{"formula": "Cs2Zr(BO3)2", "sg": "R-3m, rhombohedral", "xc": "r2SCAN", "shear modulus [GPa]": 34, "Young's modulus [GPa]": 81}